First-principles data

## zinc blende GaN with Be on 8.33% of the cation sites and Hf on 8.33% of the cation sites, stress-free, one quasi-random Ga40Be4Hf4N48 cell
r²SCAN+rVV10 results
effective coordination number (ECN) of Ga: 4.0
average first-shell bond length of Ga: 1.947 Å
effective coordination number (ECN) of Hf: 4.0
average first-shell bond length of Hf: 2.032 Å
effective coordination number (ECN) of Be: 3.9
average first-shell bond length of Be: 1.821 Å

## Ca/Hf co-substituted GaN in the layered hexagonal phase, kept flat, with cation-site fractions of 8.33% and 8.33%, respectively, -2% biaxial strain relative to the wurtzite phase's (0001) plane, one Ga40Ca4Hf4N48 SQS cell
r²SCAN+rVV10 results
effective coordination number (ECN) of Ga: 3.1
average first-shell bond length of Ga: 1.840 Å
effective coordination number (ECN) of Ca: 4.0
average first-shell bond length of Ca: 2.187 Å
effective coordination number (ECN) of Hf: 4.0
average first-shell bond length of Hf: 2.022 Å

## tetragonal Hf0.5Zr0.5O2:Ga,P (P42/nmc, 6.25% Ga and 6.25% P relative to all cations), fully relaxed, single Hf14Zr14Ga2P2O64 SQS
r²SCAN+rVV10 results
remark: the tetragonal cell is distorted, and is tetragonal only on average
effective coordination number (ECN) of Ga: 4.9
average first-shell bond length of Ga: 1.934 Å
effective coordination number (ECN) of Hf: 6.3
average first-shell bond length of Hf: 2.117 Å
effective coordination number (ECN) of Zr: 6.6
average first-shell bond length of Zr: 2.143 Å